First-principles data

Zn4SeS3 (P-43m), Zn-site Cr, an ordered alloy by DD-RSH-CAM (remark: this method missed its lab check on levels) => emission width at 300 K (electron capture at charge +1) 0.41 eV